Computed values

PBEsol ΔSCF on HSE06 geometries run on structural model 2 of SiO2 on (001)-oriented Si, Si atom (bonded to 3 Si at 2.35 to 2.41 Å; 0.0 Å from the defect's centre; 0.9 Å into the Si from the interface) at a Si dangling bond (backed by three Si, a model of the Pb1 centre) (charge -1; 0.9 Å into the Si from the interface) in a stack (remark: atoms' shifts narrowly missed their lab check; one small model of the interface; the frozen core made Si's shifts 12% too large in test molecules) finished: Si 2p chemical shift relative to the same atom in the absence of the defect = -1.43 eV, initial-state component of the Si 2p CLS vs. the same atom in the defect-free cell = -1.10 eV, core-hole screening contribution to the Si 2p shift with respect to the same atom in the absence of the defect = -0.33 eV